Simulation summary

Crystal; Symmetry; Method; Remark; Formation energy referenced to the Pm phases of Cs3RbCu2As2 and Cs3RbCu2P2 [meV atom⁻¹]
Cu2RbCs3AsP; Pm, monoclinic; r2SCAN+D3(BJ); doubtful: it includes the strain energy of another functional's geometry; -2.880